Computed values

In experiments on ErPd2Si2 (I4/mmm), the ordered moment is 8.8 μB (for Er). With PBEsol, we obtain for ErPd2Si2 (space group I4/mmm) a density of states N(E) averaged over approximately EF ± 0.2 eV of 1.573 states/eV per atom, a spin polarisation in the vicinity of the Fermi level of -64.10 % and a maximum spin magnetic moment on a single atom of 2.564 μB.

Calculations on the (100) face of MgVGe (space group P4/nmm) (slab thickness = 9.5 Å) with HSE06 yield an electron work function of 4.37 eV.